First-principles data

We ran LDA on r²SCAN+rVV10 geometries on a free-standing (001) film of 6 cation layers cut from polar orthorhombic (Pca21) Hf0.5Zr0.5O2 (polar axis c, Hf and Zr in alternate planes, 1×2 cell, with 1 × (OH⁻ added on the positive face and H⁺ added on the negative face) per 53 Å² cell) (remark: not checked against measurements; includes the effect of the field from its faces' net charge; rough, as the bare film leaves this phase) and found that its reaction energy relative to the bare film per pair of charges added to the surfaces, with uptake of H2O (negative if favorable) is -1.813 eV.
When an isolated slab with 8 metal-atom layers built from bulk ferroelectric Pca21 HfO2 in the (011) orientation (polar axis c, with 1 × (F⁻ added on the positive face and H⁺ added on the negative face) per 37 Å² cell) is calculated with r²SCAN+rVV10 (remark: not checked against measurements; rough, as the bare film leaves this phase), the reaction energy relative to the bare film per pair of charges added to the surfaces, with uptake of HF (negative if favorable) is -2.069 eV.